Calculated properties

Task: estimate the PBEsol result for hexagonal NbAgAu [P6_3/mmc].
Answer: bulk modulus B0 184 GPa

Task: estimate the PET-OMAD-S (machine-learned potential) result for BaAl2Te4 [Cccm].
Answer: bulk modulus B0 22 GPa

Q: What does PBEsol give for rhombohedral LiFeZr2O6 [R3]?
A: The bulk modulus B0 is 134 GPa.

Q: What does PBEsol give for tetragonal ZrAl2Ge [I4/mmm]?
A: The bulk modulus B0 is 113 GPa.

Task: estimate the HISS result for monoclinic Sr2Si2AsP3 [C2].
Answer: bulk modulus B0 60 GPa

Q: What does PBEsol give for orthorhombic La4Se3SF4 [Fmm2]?
A: The bulk modulus B0 is 90 GPa.

Q: What does rVV10 give for hexagonal MoSeTe [P6_3mc]?
A: The bulk modulus B0 is 46 GPa.

Task: estimate the PBEsol result for CaMgAu2 [P4/mmm].
Answer: bulk modulus B0 71 GPa